CsSrH2F [P4/mmm], at 1 GPa / DFT (PBEsol) / volume 21.0 Å³/atom
Hf2N2Se [Immm, No. 71], on the lattice of Hf2N2S / DSH / calculated band gap 3.06 eV
LaZnGa2 [P4/mmm] / mBEEF / density of states within about 0.2 eV of the Fermi level 0.442 states/eV per atom / mean Fermi velocity 6.089 10⁵ m/s
Pb2TeBr2 [R-3m, No. 166] / LDA (VWN)+SOC / calculated smallest direct gap 1.047 eV
CdHgZn4S6 [P3m1, No. 156] / hybrid DFT (HSE06) (remark: without LO-TO splitting) / highest zone-center phonon frequency 336 cm-1
Ga2SbTe4 [I4/m, No. 87] / LAK / density of states within about 0.4 eV of the Fermi level 0.503 states/eV per atom
Ba2Pb2P2O [I4/mmm] / hybrid DFT (HSE06) (remark: without LO-TO splitting) / highest zone-center phonon frequency 214 cm-1
BaMn2PAs [I4mm, No. 107] / hybrid DFT (HSE06) (remark: doubtful: it relaxed to a cell whose proportions differ from the given one's by over 8%; without LO-TO splitting) / highest zone-center phonon frequency 258 cm-1